crystal & space group & system & method & result \\
\hline
Ir2Ga5 & C2/c & - & r2SCAN & formation energy -0.43 eV per atom \\
Hf3C2Sb & P63/mmc, no. 194 & +1.5% (0001) biaxial strain & HSE06 & DOS near EF (about ±0.4 eV) 0.294 states/eV per atom \\